Calculated properties

tetragonal MgLaY in I4mm, (100) facet, film thickness 7.5 Å
functional: r²SCAN
γ_surf: 0.9 J m-2